DFT results

Co3Si2O5(OH)4 (space group P31m) by r2SCAN+U+rVV10 => average spin moment ms per Co site including the moments it induces 3 μ_B
tetragonal FeIn2Te4 (space group I-42m, #121) by r2SCAN+rVV10 => average spin moment ms per Fe site including the moments it induces 4 μ_B
YNiO3 (space group R-3c) by r²SCAN => average spin moment ms per Ni site including the moments it induces 1 μ_B
rhombohedral Li2Ni3SbO8 (space group R-3, #148) by r2SCAN+U => average spin moment ms per Ni site including the moments it induces 1 μ_B
monoclinic KGdSiSe4 (space group P21, #4) by r2SCAN+rVV10 => average spin moment ms per Gd site including the moments it induces 7 μ_B
monoclinic barium chromate(V) (space group C2, #5) by r2SCAN+U => average spin moment ms per Cr site including the moments it induces 1 μ_B
Ag2PdCr2S6 (space group C2/m) by r²SCAN => average spin moment ms per Cr site including the moments it induces 2.92 μ_B
trigonal TlSnVBr6 (space group P312, #149) by r2SCAN+U+rVV10 => average spin moment ms per V site including the moments it induces 2 μ_B
trigonal YScOsO6 (space group P-31c, #163) by r²SCAN => average spin moment ms per Os site including the moments it induces 1.98 μ_B
tetragonal K2MgCrF6 (space group I4/mmm, #139) by r2SCAN+U => average spin moment ms per Cr site including the moments it induces 4 μ_B
orthorhombic CuCoMnO4 (space group C2221, #20) by r²SCAN => average spin moment ms per Cu site including the moments it induces 0.92 μ_B, average spin moment ms per Mn site including the moments it induces 2.93 μ_B
monoclinic MnSn5Br12 (space group C2/m, #12) by r2SCAN+U+rVV10 => average spin moment ms per Mn site including the moments it induces 5 μ_B
monoclinic Na2ZnMn2O6 (space group C2/m, #12) by r2SCAN+U => average spin moment ms per Mn site including the moments it induces 3 μ_B
monoclinic iron(II) molybdate (space group C2, #5) by r2SCAN+U => average spin moment ms per Fe site including the moments it induces 4 μ_B
tetragonal Ca2CuFeO3S (space group P4/nmm, #129) by r²SCAN => average spin moment ms per Fe site including the moments it induces 4.7 μ_B
orthorhombic Sc2PaMoO8 (space group Cmmm, #65) by r²SCAN => average spin moment ms per Mo site including the moments it induces 1 μ_B
cubic strontium nickel tungstate (space group Fm-3m, #225) by r2SCAN+U => average spin moment ms per Ni site including the moments it induces 2 μ_B
rhombohedral Rb3Mn2Br8 (space group R-3m, #166) by r²SCAN => average spin moment ms per Mn site including the moments it induces 4.49 μ_B
trigonal RbLiOsBr6 (space group P312, #149) by r2SCAN+rVV10 => average spin moment ms per Os site including the moments it induces 2 μ_B
Mn(CO3)2 (space group R-3) by r2SCAN+U+rVV10 => average spin moment ms per Mn site including the moments it induces 3 μ_B
triclinic MgFeP2O7 (space group P-1, #2) by r2SCAN+U => average spin moment ms per Fe site including the moments it induces 4 μ_B
hexagonal Mn3Al9Si (space group P63/mmc, #194) by r²SCAN => average spin moment ms per Mn site including the moments it induces 1.77 μ_B
monoclinic BaCoS2 (space group P21/m, #11) by r²SCAN => average spin moment ms per Co site including the moments it induces 2.66 μ_B
orthorhombic Sr2Y2Cu2O7 (space group Ima2, #46) by r²SCAN => average spin moment ms per Cu site including the moments it induces 0.63 μ_B